First-principles data

Q: What does DFT-LDA give for Li7In (P-1) (remark: without LO-TO splitting)?
A: The highest Γ-point phonon frequency is 382 cm^-1.

Q: What does r2SCAN meta-GGA give for Hf3IrHg2Al3 (P-62m) (at 12 GPa)?
A: The near-Fermi-level density of states (DOS, window half-width ≈ 0.2 eV) is 0.292 states/eV per atom.

Q: What does MS-PBEl give for ZnCu4Hf (F-43m) ([110] axis strained uniaxially by -1.5%)?
A: The near-Fermi-level density of states (DOS, window half-width ≈ 0.2 eV) is 0.183 states/eV per atom.

Task: estimate the HSE06+BSE result for SnCaO3 (R-3) (-3% biaxial strain parallel to (0001)).
Answer: index of refraction at 589 nm (excitons included) 1.985